{"formula": "amorphous-SiO2/mostly crystalline HfO2 interface with a layer of strontium oxide", "xc": "r²SCAN with HSE06's opening", "remark": "a learned potential made the glass", "theoretical slab gap [eV]": 4.649}
{"formula": "Al0.75Ga0.25N/Al0.9375Ga0.0625N on AlN(0001)", "xc": "HSE06 + spin-orbit coupling", "remark": "this method failed a lab check: barrier for holes", "hole barrier from the first layer into the second [eV]": 0.103}
{"formula": "Zn(0001) on TiSi2(111) (C49 structure)", "xc": "r²SCAN+rVV10", "work of separation [J/m²]": 1.35, "work of adhesion (at most twice the metal's surface energy) [J/m²]": 1.15, "contact angle [degrees]": 0, "spacing [Å]": 2.00}
{"formula": "tetragonal Fe2B (001)/cubic RbI (100)", "xc": "r²SCAN+rVV10", "remark": "this method failed a lab check: work of separation", "work of separation [J/m²]": 0.31}
{"formula": "cubic SiC2N4 (110)/tetragonal AgInSe2 (101) heterojunction", "xc": "r²SCAN+rVV10 with HSE06 band edges", "valence offset (film less substrate) [eV]": -1.45, "conduction offset (film less substrate) [eV]": 3.23}
{"formula": "hcp Os (0001) contact on rhombohedral LaSb5O12 (10-14)", "xc": "r²SCAN+rVV10 with HSE06 band edges", "remark": "this method failed a lab check: a barrier's change between two metals on one substrate", "electron barrier [eV]": 1.89, "hole barrier [eV]": 2.81}
{"formula": "YIr/CdS (10-10) Schottky contact", "xc": "DFT (r2SCAN)", "interface energy [J/m²]": -1.19}
{"formula": "trigonal La2O3 (0001)/orthorhombic Ta3N5 (001) heterojunction", "xc": "r²SCAN+rVV10 with HSE06 band edges", "valence offset (film less substrate) [eV]": -1.12, "conduction offset (film less substrate) [eV]": 1.92}
{"formula": "Be4B on Ga2AsSb(001)", "xc": "DFT (r2SCAN)", "interface energy [J/m²]": 1.28}
{"formula": "Mo (110) deposited on SrO (110)", "xc": "r²SCAN+rVV10", "spacing [Å]": 2.10}
{"formula": "ScPd/3C-SiC (110) Schottky contact", "xc": "r²SCAN with HSE06 band edges", "remark": "this method failed its lab check", "electron barrier [eV]": 1.13, "hole barrier [eV]": 1.09}
{"formula": "BaGe on Ge(111)", "xc": "r²SCAN with HSE06 band edges", "electron barrier [eV]": 0.68, "hole barrier [eV]": -0.03}